When a Cl atom (in BCl2; bonded to B) of the adsorbed product of the step BCl3 → BCl2* + Cl* on pristine Al(111) (adsorbed at a surface density of 0.91 × 10¹⁴ per cm²) is calculated with PBEsol ΔSCF on r²SCAN+rVV10 geometries (remark: not checked against measurements; the product may have lower forms), the Cl 2p3/2 binding energy shift relative to Cl bonded to B in gas-phase BCl$_{3}$ (work function of the adsorbate-free surface added) is -3.76 eV.
When a Cl atom (bonded to Si of the surface) of reacted ClF3 (split into Cl (on Si) and 3 × F (on Si)) on F-covered Si(100)-p(2×1) with all dimers doubly occupied (one F per dimer Si) (adsorbed at a surface density of 0.85 × 10¹⁴ per cm²) is calculated with PBEsol ΔSCF on r²SCAN+rVV10 geometries (remark: not checked against measurements; other products may be lower), the Cl 2p3/2 BE shift from Cl with 3 bonded F neighbors in ClF$_{3}$ vapor is -6.91 eV.